Calculated properties

Compound  Symmetry  Case  Method  Remark  Result
aqueous cleavage of the Hf-O bond of Hf(OH)3-OZr(OH)3 (a cluster model of doped or mixed HfO2) by H2O2 (keeping its O-O bond)  -  1 M etchant, 3 more waters treated explicitly, bond from the metal to the incoming group forms first  ωB97M-V/SMD//B3LYP-D4  this method missed its lab check; includes the metal's uptake of water; the metal may hold too few waters; forms with a further bridge, which can be much lower, were left out  electronic energy of the reactant complex relative to the separated reactants -114.1 kJ/mol; electronic energy of the first transition state relative to the separated reactants (Hf-O forms) -105.8 kJ/mol; electronic energy of the first intermediate relative to the separated reactants (with the bond whole and a new group other than water on the metal) -136.5 kJ/mol; electronic energy of the second transition state relative to the separated reactants (H transfer) -128.9 kJ/mol; electronic energy of the second intermediate relative to the separated reactants (with the bond whole and a new group other than water on the metal) -161.5 kJ/mol; electronic energy of the third transition state relative to the separated reactants (Hf-O forms and 2 H transfers) -122.0 kJ/mol
clean GaN(10-10) surface  -  surface Ga atom (bonded to 3 N, and to O of the adsorbate; 0.1 Å below the adsorbate-free surface's top heavy atom) beside reacted MoO2Cl2 (split into ClMoO2 (on Ga and N) and Cl (on Ga)), adsorbed at a surface density of 1.01 × 10¹⁴ per cm²  r²SCAN+rVV10  other products may be lower  shortest bond length Ga-N 1.83 Å; longest bond length Ga-N 1.95 Å; bond length Ga-O (to the adsorbate) 1.95 Å
B2 RhTi  -  r2SCAN-relaxed structure  PBEsol + Boltzmann transport with a constant relaxation time  the same calculation in r2SCAN missed its lab check on Hall coefficients for a constant mean free path; the lattice has imaginary phonons at 295 K in one or more functionals  ordinary weak-field Hall coefficient at 295 K (negative if electron-like) -0.875 ×10⁻¹⁰ m³/C
transition state of the gas-phase reaction HfCpCl3 + Si(NH2)4 → Hf(NH2)Cl3 + Si(NH2)3(cyclo[CHCHCHCHCH])  -  singlet path, step 2 of 2; second reactant: a molecular model of an amino group; surface modeled: silicon nitride  ωB97X-D3(BJ)  another of the model's groups binds in the highest saddle, which may lie too low  Hf-C distance (bond that the reaction breaks) 3.00 Å; Hf-C Mayer bond order (bond that the reaction breaks) 0.32; Si-N distance (bond that the reaction breaks) 2.79 Å; Si-N Mayer bond order (bond that the reaction breaks) 0.11; Hf-N distance (bond that the reaction forms) 2.09 Å; Hf-N Mayer bond order (bond that the reaction forms) 0.98
cubic copper (Cu)  Fm-3m, no. 225  pair of substitutional W and F atoms on the Cu sublattice, 108-site supercell, 4.59 Å apart, on lattice sites 4.37 Å apart, sharing no host neighbours  DFT-r2SCAN  -  change in the relaxation volume on pairing -0.1 Å³; largest displacement of a host atom 0.06 Å; Bader charge of W 0.56 e; shortest W-Cu distance 2.56 Å; displacement of W off the lattice site 0.01 Å; Bader charge of F -0.75 e
2H-aluminum nitride  -  C-for-N substitution, ground-state structure at each charge state q  DFT-HSE06  it may have changed its form; not checked against measurements  change in formation energy at -2% biaxial strain in the (001) plane (charge +1, Fermi level at the valence band top) -32 meV
(2×1)-reconstructed Si(100) carrying one H on every dimer atom  -  etch step (*Si)SiF3 + HF(g) + HF(g) → *SiH + HF(g) + SiF4(g) (HF breaking the last Si-Si back bond, with a second HF as the proton's relay; once the site has reacted with 2 HF), cell area 1.18 nm²  r²SCAN+rVV10  -  zero-point correction to the activation barrier (from the adsorbed state) -0.14 eV; zero-point correction to the transition-state energy (relative to the separated reactants) 0.01 eV; zero-point correction to the co-adsorption energy of both molecules before reaction 0.15 eV; zero-point correction to the reaction energy (from the separated reactants to the separated products) 0.02 eV
(111)-plane intrinsic stacking fault in a random Cd0.75Zn0.25Te solid solution with the zinc blende structure  -  no segregation  HSE06 on r²SCAN geometries  the same calculation in r2SCAN missed its lab check  fault energy 10.9 mJ/m²
gaseous RhCl  -  name: rhodium monochloride  CCSD(T)//ωB97X-D3(BJ)  not checked against measurements  vertical ionization energy 9.07 eV; adiabatic ionization energy 8.95 eV; vertical electron affinity 1.51 eV; adiabatic electron affinity 1.58 eV; anion vertical detachment energy 1.60 eV
hydroxylated α-cristobalite SiO2(101) (single silanols, 4.9 OH/nm²)  -  surface O atom (bonded to H and Si, and to Al of the adsorbate; donating an H bond to O; 0.1 Å below the adsorbate-free surface's top heavy atom) beside the adsorbed product of the step Al-O-H* + Hf(NMe2)4 → Al-O-Hf(NMe2)3* + HNMe2 (earlier: AlMe3 monomer binds at O-H and loses Me as CH4, then H2O replaces the grafted group's Me with OH, releasing CH4 (twice)), adsorbed at a surface density of 0.61 × 10¹⁴ per cm²  r²SCAN+rVV10  the product may have lower forms  bond length O-H 0.99 Å; bond length O-Si 1.70 Å; bond length O-Al (to the adsorbate) 1.92 Å; hydrogen-bond length from H to its acceptor (donated to O) 2.08 Å
the gas-phase reaction Ni(CH2CHCH2)Cp → Ni(CH2CHCH2) + Cp  -  -  a collision-limit estimate on PBE0-D3(BJ) with Lindemann falloff  not checked against measurements  log10 of an upper bound on the rate constant in s⁻¹ (300 °C, in 100 Pa of N2) -12.8
Al substituting for one Si atom at a depth of 5.6 Å in Si-terminated ZrSi2(021)  -  axes c < a < b  BEEF-vdW on rescaled rev-vdW-DF2 geometries  the same calculation in rev-vdW-DF2 missed its lab check on pure metals  substitution energy (Al taken from solid Al, Si returned to solid Si) 0.52 eV
amorphous InGaZnO_x (In/Ga/Zn molar ratio 2/1/3)  -  O atom (bonded to 1 In and 3 Zn; 3.59 Å from the defect) at an O vacancy (charge 0; the missing O was bonded to 2 In, 1 Ga and 1 Zn; nearest metals In at 1.9 Å, In at 2.2 Å, Ga at 2.4 Å, Zn at 3.0 Å and Zn at 3.4 Å)  LAK on r²SCAN geometries  such values missed their lab check; a learned potential made the glass; includes a lasting rearrangement of the glass  quadrupole coupling C_Q of ¹⁷O -1.76 MHz
amorphous InGaZnO4 (cooled at 270 K/ps)  -  O atom (bonded to 1 In and 2 Ga; 3.47 Å from the defect) at interstitial H (charge -1; as H on metal; nearest metals In at 1.8 Å, Zn at 2.0 Å, Zn at 2.5 Å, Ga at 3.2 Å and Zn at 3.2 Å)  DFT-r2SCAN  such values missed their lab check; a learned potential made the glass; usually not the lowest form at this charge; includes a lasting rearrangement of the glass; the sign means little, as η is near 1  quadrupole coupling C_Q of ¹⁷O -4.39 MHz; field-gradient asymmetry η 0.98
Mo substitutional at the Hf site of freestanding single-layer 1T-HfSe2  -  -  DFT-HSE06  the spin is unsure; a carrier spreads over the cell; such sites, shapes and spins missed their lab check  net spin moment (charge 0) 4 μB
a 6-atom Pd cluster on Mo(110)  -  lowest flat-lying form  r²SCAN+rVV10  -  shortest Pd-Pd distance within the cluster 2.75 Å; shortest distance to a surface Mo atom 2.54 Å; net Bader charge on the cluster -3.10 e; net Hirshfeld spin moment on the cluster 0.0 μB; adhesion energy against the free cluster frozen in this shape (positive if bound) 24.20 eV
decomposition of surface-bound CH3C(CH2)O to surface-bound CH3C(CH)O and hydrogen adatom on Ru(0001)  -  -  r²SCAN+rVV10//rev-vdW-DF2  the same calculation in rev-vdW-DF2 missed its lab check  activation barrier from the adsorbed reactant 0.33 eV
Cu(001)–Rh(001) junction of two fcc metals  -  stacking from bottom to top, 10:9 coincidence cell, strain ≤ 0.4%, close-packed rows rotated by 18° from one crystal to the next  r²SCAN + Landauer transport  this method missed its lab check; an idealized interface; it has moments that may be an artifact  specific resistance 0.555 fΩ m²; mean electron reflection probability (incident from the lower Cu) 25.4 %; mean electron reflection probability (incident from the upper Rh) 65.9 %; Landauer conductance per area 0.8220 ×10¹⁵ S/m²
gaseous TaCl4(NHMe)  -  name: tetrachloro(methylamido)tantalum  binary-encounter-Bethe (BEB) theory on Hartree-Fock orbitals with an ωB97M-V threshold  not checked against measurements; Hartree-Fock's electronic state may differ from DFT's  electron-impact ionization rate coefficient (Maxwellian electrons, kT = 2 eV) 2.9e-16 m³/s; electron-impact ionization rate coefficient (Maxwellian electrons, kT = 3 eV) 3e-15 m³/s; electron-impact ionization rate coefficient (Maxwellian electrons, kT = 5 eV) 2.3e-14 m³/s; electron-impact ionization rate coefficient (Maxwellian electrons, kT = 10 eV) 1.3e-13 m³/s
gaseous Sn(O2CH)  -  name: (formato)tin  ωB97M-V//ωB97X-D3(BJ)  not checked against measurements  vertical ionization energy 6.97 eV; adiabatic ionization energy 6.87 eV; adiabatic electron affinity (the anion is rearranged) 0.92 eV; anion vertical detachment energy (the anion is rearranged) 1.46 eV
first transition state in the aqueous cleavage of the Si-O bond of Si(OH)3-OAs(OH)2 (a cluster model of arsenic-doped oxide) by HF  -  3 further explicit waters, etchant at 1 mol/L, associative path; at this point: Si-F forms  ωB97M-V/SMD//B3LYP-D4  -  Si-O Wiberg bond order (bond to the leaving group) 0.69; intrinsic atomic orbital charge on the central Si 1.89 e; intrinsic atomic orbital charge on the leaving O -0.96 e; Si-F Wiberg bond order (forming bond) 0.22
the gas-phase reaction Si(CH2Ph)F3 → SiF3 + CH2Ph  -  -  PBE0-D3(BJ)  -  Si-C distance to the leaving ligand in the reactant 1.840 Å; total Wiberg-Mayer bond order to the leaving ligand 0.83; relaxed force constant of the bond that breaks 313 N/m; Bader charge on the leaving ligand in the reactant -0.66 e; electronic dissociation energy to unrelaxed fragments 416 kJ/mol
Ta(110) under 1.5% of biaxial tension  -  -  r²SCAN+rVV10  -  work function 4.93 eV
Mo/TaN/Mo sandwich with bcc (110) leads and ~5 Å of melt-quenched TaN  -  3-sample average of small cells, stacking order bottom to top, parallel close-packed rows  DFT-r2SCAN  this method missed its lab check; a learned potential made the glass; the film has reacted with the leads; it has moments that may be an artifact  rigid work of separation (at the weakest rigid cut) 5.50 J/m²; relaxed work of separation (at the weakest rigid cut) 3.86 J/m²